Task: estimate the derived from r2SCAN and from the RPA on formation and cohesion (on r2SCAN's orbitals) result for Cu2GaAlTe4 (I-4).
Answer: formation energy difference (RPA − DFT) -0.08 eV per atom

Q: What does derived from r2SCAN and from the RPA on formation and cohesion (on r2SCAN's orbitals) give for cubic GaKRb2F6?
A: The formation energy difference (RPA − DFT) is 0.039 eV per atom.